- ordered Ge0.2Si0.8 (I4_1/a), point defect P_Ge, on 1 of 8 sublattice sites: r2SCAN meta-GGA lattice constant a 8.647 Å, lattice constant c 5.462 Å, mean distance from the doped site to its 4 nearest neighbours 2.350 Å, change in volume per atom -0.912 %
- Rh2MnSc (P4/mmm): r2SCAN meta-GGA lattice constant a 4.383 Å, lattice constant c 3.158 Å